Simulation summary

## ordered Hf0.5Zr0.5O2 (P-1), Sr incorporated on the Zr sublattice (Sr_Zr), an ordered alloy
HSE06 results
shortest Sr–O bond length, q = +1: 2.25 Å
Sr dopant offset from the lattice site at q = +1: 0.23 Å
shortest Sr–O bond length, q = 0: 2.28 Å
Sr dopant offset from the lattice site at q = 0: 0.19 Å
shortest Sr–O bond length, q = -2: 2.27 Å
Sr dopant offset from the lattice site at q = -2: 0.10 Å